| Crystal | Method | Minimum bond length from adsorbed-species tantalum to surface nitrogen [Å] | Shortest Ta_ads–Ta_surf distance [Å] | Minimum bond length from adsorbed-species nitrogen to surface tantalum [Å] | Intramolecular Ta–I bond length of the adsorbed species [Å] | Intramolecular I–H bond length of the adsorbed species [Å] | Intramolecular Ta–N bond length of the adsorbed species [Å] |
|---|---|---|---|---|---|---|---|
| Ta(HI)(NH) on N-terminated ε-TaN(10-11) | rev-vdW-DF2 | 2.04 | 2.75 | 2.15 | 2.80 | 1.76 | 2.03 |